Computed values

compound	symmetry	case	method	remark	result
Si0.5Ge0.5(100)-(2×1), with one Cl on each dimer atom	-	etch step (*Ge)(*Si)GeCl2 + Cl(g) → (*Si)GeCl3 + *Ge• (Cl• breaking the Ge-Ge back bond; once the site has reacted with 1 Cl2), at a site where one Ge atom starts bonded to Cl at 2.18, Cl at 2.27, Si at 2.44, Ge at 2.53 Å, 1.22 nm² cell	r2SCAN+rVV10	includes the strain of a crowded layer; one random arrangement of the alloy; without the halogen atom's spin-orbit coupling	zero-point vibrational energy correction to the adsorption energy before reaction 0.01 eV; change in zero-point energy from the separated reactants to the product 0.04 eV
an O vacancy near the interface of SiO2 on the polar faces of Al0.25Ga0.75N	-	1.1 Å into the amorphous SiO2 from interface 2, the N face, (000-1), of Al0.25Ga0.75N against SiO2, total charge 0, reaction: Si-Si + H2O → Si-OH + H-Si	r2SCAN+rVV10	one path at one site in one model; the bonds that change differ from those named; an end point may not be fully relaxed; more than one step, with one saddle converged; the reactants have a lower arrangement; not checked against measurements	forward activation energy 1.66 eV
indium monophosphide (InP)	F-43m, cubic	substitutional Al on the In site at the P-core 30° Shockley partial, Burgers vector 1/6⟨112⟩, line along ⟨110⟩, glide plane (111), core structure: glide set, with its core atoms paired along the line, one defect per 16.7 Å of line	r²SCAN	-	shortest bond length of Al at the dislocation core in the 0 charge state 2.35 Å; net atomic charge of Al at the dislocation core from Löwdin population analysis, charge state 0 0.41 e; core-centre distance of the minimum-energy site, charge 0 6.5 Å; percentage excess in Voronoi volume, in the pristine core, at its preferred site in charge state 0 -2.6 %
monoclinic HfO2	P21/c	Nb on Hf's site next to Si on Hf's site, net spin 1 μB at charge +2 and 0 μB at charge +1	HISS	the same atoms are lower as another defect; the host itself traps this carrier about as well; this method missed its lab check	transition level ε(2+/+) measured from the VBM 0.91 eV; transition level ε(2+/+) measured down from the CBM 5.67 eV
α-cristobalite SiO2(101) with 4.9 single silanols per nm²	-	band of the symmetric C-H stretch of CH3 bonded to Al (2 modes per cell) at the reacting site after the step Hf-O-H* + AlMe3 → Hf-O-AlMe2* + CH4 (earlier: HfCl4 binds at O-H and loses Cl as HCl, then H2O replaces the grafted group's Cl with OH, releasing HCl (three times)), 1.6 nm² cell	r2SCAN+rVV10	not checked against measurements; the product may have lower forms	IIR per cell (E ⊥ surface) 13 km/mol
R3m phase of InGaZnO4 with titanium impurities occupying 4% of the zinc lattice sites (4.9×10²⁰ per cm³)	-	gallium and zinc occupying different crystal layers, neutral dopant superlattice, r2SCAN cell parameters of the undoped host, SOC excluded	TASK on r2SCAN geometries	not checked against measurements	εF − εc for rigid undoped-host bands at matched electron concentration 1.051 eV; rigid-band density of states at the Fermi level of the undoped host at the same electron concentration 1.7e+21 per eV per cm³
bare β-Ga2O3(010)	-	ordered monolayer of the phosphonic acid C6H7O3P (R-PO(OH)2 → RPO3H* + H*, R = phenyl, H* on a surface anion), 4.37 molecules per nm², 3 per cell	rev-vdW-DF2	this kind of calculation missed its lab check; protons moved, so the layer isn't quite the equation's product	SAM thickness (uncoated surface's top atom to molecules' top atom, H atoms excluded) 6.7 Å
gas-phase formation of In(C2H5)3 and Zn(C2H5)Cl from In(C2H5)2Cl and Zn(C2H5)2 via ligand exchange	-	-	ωB97M-V//ωB97X-D3(BJ)	not checked against measurements	H(products) − H(reactants) at 298 K 4.1 kJ/mol; reaction free energy ΔG at 100 °C and 1 bar 10.4 kJ/mol; reaction free energy ΔG at 200 °C and 1 bar 12.2 kJ/mol; reaction free energy ΔG at 300 °C and 1 bar 14.1 kJ/mol; reaction free energy ΔG at 400 °C and 1 bar 16.1 kJ/mol
amorphous InGaZnO4 (cooled at 3 K/ps)	-	O atom (neighbours Ga at 1.86 Å (which has 4 O), Ga at 1.89 Å (4 O), In at 2.17 Å (4 O); 2.4 Å from the defect) at an O vacancy (charge 0; the missing O was bonded to 2 In and 1 Ga; nearest metals In at 1.4 Å, In at 2.3 Å, Ga at 2.4 Å, In at 3.1 Å and Zn at 3.2 Å)	LAK on r2SCAN geometries	such values missed their lab check; a learned potential made the glass	¹⁷O C_Q 4.03 MHz; quadrupolar asymmetry 0.45
AlN(0001) with OH on three in four of the top Al atoms and H2O on the rest	-	recoil ejection of Al(OH2) from the surface, entire Al(OH2) fragment knocked perpendicularly away from the surface, initially held by 3 Al–N bonds with its Al atom 2.36 Å lower than the highest atom, lateral cell area 1.00 nm², 0 K	HSE06 on r2SCAN geometries	not checked against measurements	neutral Al(OH2) removal energy at frozen geometry 14.86 eV
germanium (Ge)	-	substitutional Cu atom, at the measured lattice, charge -1, spin 1, about C3v symmetry, nucleus: Ge with 1 Cu at 2.31 Å and 3 Ge at 2.45 Å, 2.31 Å from the atom with the most spin	HSE	the ground state is unsure; probably depends on the cell's size; sensitive to the k-mesh	spin density integrated over the atom's Voronoi cell 0.006 electrons; s-projected spin magnetization within the atom's PAW sphere -0.003 electrons; net p-electron spin within the atom's projector augmented-wave sphere -0.003 electrons; d-projected spin magnetization within the atom's PAW sphere 0.005 electrons
gas-phase dissociation NbCl5(SMe2)⁻ → NbCl4(SMe2) + Cl⁻	-	-	ωB97M-V//ωB97X-D3(BJ)	not checked against measurements	energy of dissociation at 0 K 2.30 eV